wurtzite ZnS (P63mc), started as wurtzite by LAK (remark: doubtful: it includes the strain energy of another functional's geometry) => total energy with respect to the R3m structure 3.70 meV atom⁻¹
2H-carborundum (P63mc), wurtzite-type initial configuration by PBE => total energy with respect to the R3m structure 3.31 meV atom⁻¹
rhombohedral perovskite potassium niobium oxide, initial space group Cc by MACE-MPA-0 (machine-learned potential) => total energy with respect to the R3m structure 0.00 meV atom⁻¹
2H delafossite copper(I) aluminate by PW91 => total energy with respect to the R3m structure -446.6 meV atom⁻¹